First-principles data

Calculations on CdZnSnO4 (space group Imma) with MACE-MPA-0 (machine-learned potential) yield a volume per atom of 13 Å^3/atom.
With PW91, we obtain for magnesium nickel phosphide (Mg2Ni3P) (space group R-3m) (+0.5% uniaxial strain parallel to [0001]) an average DOS within approximately ±0.2 eV of the Fermi level of 0.520 states/eV per atom.